Simulation summary

Within r²SCAN+rVV10//rev-vdW-DF2, the reaction CH2CH(CH)O* → CH2CH(C)O* + H* on Rh(211) (remark: not checked against measurements; the slab's lower magnetic state isn't used) is found to have a reaction energy (each species adsorbed separately) of -0.45 eV.
Within r²SCAN+rVV10, the reaction Ti(NMe2)4 → Ti(NMe2)3* + NMe2* (Ti(NMe2)4 = tetrakis(dimethylamido)titanium) on bare Mo(110) surface (1.12 nm² of surface per supercell) (remark: not checked against measurements) is found to have a reaction energy (from the separated reactants to the adsorbed products) of -3.14 eV.